Within r2SCAN+rVV10, BaBiAuSe3 (P21/m, No. 11) is found to have a ΔE_hull of 78 meV/atom, a cohesive energy of 3.73 eV/atom, a crystal density of 7.60 g/cm^3 and a ΔE_f with SOC of -0.890 eV/atom.

CaSn(SO4)3 (R3c, No. 161) was studied in r²SCAN, where its energy separation ΔE to the next valence band equals 0.00 eV.

Within r2SCAN+rVV10, Sr6Bi2SbI3 (C2/m, No. 12) is found to have a V_zz(Bi) of 13.7 ×10²¹ V/m², an asymmetry parameter of the electric field gradient at Bi of 0.00, an unsigned quadrupole coupling constant (QCC) of Bi of 140 MHz, a Bi NQR frequency ν_NQR (highest line) of 23.3 MHz, a V_zz(Sb) of 6.02 ×10²¹ V/m² and an asymmetry parameter of the electric field gradient at Sb of 0.00.

K3Pu2ZrTe6 (C2/m, No. 12) was studied in r2SCAN+rVV10, where its largest sphere-integrated spin magnetisation equals 5.11 μ_B.

Within r²SCAN, Y5GaSe4 (I4/m, No. 87) is found to have an average Bader volume of Y of 16.3 Å³, an average Bader volume of Ga of 34.5 Å³ and an average Bader volume of Se of 32.1 Å³.

MgHf2N3 (Pnma, No. 62) was studied in r²SCAN, where its (ρλ)_max (worst transport axis) equals 23.9 ×10⁻¹⁶ Ω m².

Within HSE, C16H10CoN12 (C2/m, No. 12) is found to have a theoretical E_g (direct) of 3.92 eV.

Within r²SCAN, MgRh3Al2 (P4/mmm, No. 123) is found to have an Im ε_inter at ħω = 0.5 eV of 18, an Im ε_inter at ħω = 0.75 eV of 25, an Im ε_inter at ħω = 1 eV of 22, an Im ε_inter at ħω = 1.25 eV of 21, an Im ε_inter at ħω = 1.5 eV of 21 and an Im ε_inter at ħω = 2 eV of 17.

Tl2AgScF6 (I4/m, No. 87) was studied in r²SCAN, where its enthalpy of formation equals -2.73 eV/atom.

Within r²SCAN, BaHg (Pm-3m, No. 221) is found to have an Im ε_inter at ħω = 3 eV of 2.9 and an Im ε_inter at ħω = 5 eV of 4.1.

Within r2SCAN+rVV10 shifted to the HSE06 gap, BaAgAuSiTe4 (C2, No. 5) is found to have a refractive index for 589 nm light polarised parallel to the b-axis of 3.35, a refractive index at 589 nm at 66° to the c axis of 3.66 and a refractive index at 589 nm for light polarized at 24° to a of 3.83.

Within r²SCAN, ZrAgSn (Pnma, No. 62) is found to have an electronic density of states N(E_F) with SO coupling of 0.38 per eV per atom.

Ni4Pt2Ge (P1, No. 1) was studied in r²SCAN, where its plasma frequency equals 3.11 eV, its root-mean-square Fermi velocity equals 2.22 ×10⁵ m/s, its ρ_0 × λ equals 15.3 ×10⁻¹⁶ Ω m², its min. plasma freq. equals 2.98 eV, its plasma frequency along the direction where it is highest equals 3.25 eV and its product of resistivity and electron mean free path along the most favourable axis equals 13.9 ×10⁻¹⁶ Ω m².

V2AuAl (P4/mmm, No. 123) was studied in r²SCAN, where its V 3d PDOS at E_F (states/eV/V atom) equals 0.54, its Au 5d PDOS at E_F (states/eV/Au atom) equals 0.079 and its Al 3p PDOS at E_F (states/eV/Al atom) equals 0.19.

HfAgIn (Pmmn, No. 59) was studied in r²SCAN, where its Hf 5d electron count per atom (filled states) equals 3.0, its centroid of the occupied Hf 5d PDOS (E_F = 0) equals -1.67 eV, its Ag 4d electron count per atom (filled states) equals 9.8, its centroid of the occupied Ag 4d PDOS (E_F = 0) equals -5.06 eV, its In 5s electron count per atom (filled states) equals 1.2 and its centroid of the occupied In 5s PDOS (E_F = 0) equals -6.26 eV.

Within r²SCAN, Zr7Ni3 (P63mc) is found to have an enthalpy of formation of -0.26 eV/atom.

K3Re2OBr10 (I422, No. 97) was studied in r2SCAN+rVV10, where its unsigned quadrupole coupling constant (QCC) of O equals 0.241 MHz and its O NQR frequency ν_NQR (highest line) equals 0.072 MHz.

Within r2SCAN+U, KNiFe(PO4)2 (P21/c, No. 14) is found to have an unsigned quadrupole coupling constant (QCC) of Ni of 14.4 MHz, a Ni NQR frequency ν_NQR (highest line) of 7.90 MHz, a V_zz(Fe) of 3.84 ×10²¹ V/m² and an asymmetry parameter of the electric field gradient at Fe of 0.42.

Within r2SCAN+rVV10, Sr2ZnAsP (Cmc21, No. 36) is found to have a nearest-neighbour Zn–As distance of 2.54 Å, a nearest-neighbour Zn–P distance of 2.56 Å and a nearest-neighbour Sr–As distance of 3.00 Å.

Ce5AgSn3 (P63/mcm, No. 193) was studied in r²SCAN, where its enthalpy of formation equals -0.67 eV/atom.

Within r2SCAN+rVV10 shifted to the HSE06 gap, K2C6O4Br2·2H2O (P21/c, No. 14) is found to have a n_∞ of 1.88, an ion-clamped dielectric constant of 3.53, a refractive index at 589 nm of 2.04, a long-wavelength birefringence of 0.478, a birefringence at 589 nm of 0.599 and an E_onset (direct absorption, α = 1/μm) of 2.30 eV.

K4BeP2 (R-3m) was studied in GW (G0W0@r2SCAN), where its theoretical bandgap energy equals 2.49 eV.

Within r²SCAN, Ca3Mg3Zn2 (P-62m, No. 189) is found to have a stiffness matrix element C11 of 49.7 GPa, a stiffness matrix element C12 of 24.1 GPa, a stiffness matrix element C13 of 27.5 GPa, a stiffness matrix element C33 of 37.0 GPa and a stiffness matrix element C44 of 21.0 GPa.

Within r²SCAN, Sr2Ni3PdGe4 (P-4m2, No. 115) (remark: metallic, and in good metals electrons carry most of the heat) is found to have a B/G ratio of 2.16, a longitudinal wave velocity of 4.66 km/s, a shear wave velocity of 2.49 km/s, a v_m of 2.78 km/s, a θ_Debye of 317 K and a minimum lattice thermal conductivity κ_min of 0.79 W/(m K).